Calculations on an ordered monolayer of the thiol C6H5F9S (R-SH → RS* + ½ H2, R = 1H,1H,2H,2H-perfluorohexyl) on clean Cu(100) single-crystal surface (areal density 2.25 nm⁻², 1-molecule supercell) with r2SCAN+rVV10 on rev-vdW-DF2 geometries (remark: not checked against measurements) yield a substrate work function before coating of 4.65 eV.